{"compound": "low-density non-crystalline InGaZnO₄ (mass density 4.75 g/cm³)", "system": "In atom (bonded to 5 O; to 4 O without the defect; 2.79 Å from the defect) at interstitial H (charge -1; as a hydroxyl; nearest metals Ga at 2.4 Å, Zn at 2.6 Å, In at 2.8 Å, Zn at 3.3 Å and Zn at 3.4 Å)", "method": "DFT-r2SCAN", "remark": "such values missed their lab check, which had only other elements; a learned potential made the glass; metals trap two of the electrons, and in HSE06 such forms are almost never as stable as charge +1; includes a lasting rearrangement of the glass", "C_Q(¹¹⁵In) [MHz]": 302, "ηQ": 0.74}